DFT results

| Formula | Space group | System | Functional | Remark | EA [eV] | experiment |
|---|---|---|---|---|---|---|
| (001)-oriented AlGaS3 surface | C2/m | 20.3 Å film | r²SCAN | - | 4.93 | - |
| LuScO3 | - | film, in (001) orientation,, about 12 Å thick (on the ordered crystal's own axes), with S for the outermost O | PW91 | - | 4.05 | - |
| (100)-oriented AlInP2 surface | P-4m2 | 10.0 Å film | optB86b-vdW | - | 4.46 | - |
| α-Al2O3 | R-3c | (0001) surface, 10.8 Å film | r²SCAN | - | 1.28 | Al2O3 (phase not stated): electron affinity = 1.92 eV |
| (110)-oriented zinc-blende indium monoantimonide surface | F-43m | 14.1 Å film | HSEsol | - | 4.05 | electron affinity = 4.59 eV (single crystal, (110) face, photoelectric threshold minus gap) |
| GaInSe2 | R3m | nanosheet, 1 layer | GGA-PBEsol | doubtful | 4.50 | - |
| (110)-oriented indium pyrosilicate surface | C2/m | 5.1 Å film | DFT-LDA | - | 5.44 | - |
| CsGaS2-mC16 | C2/c | (001) surface, 16.6 Å film | r²SCAN | - | 2.38 | - |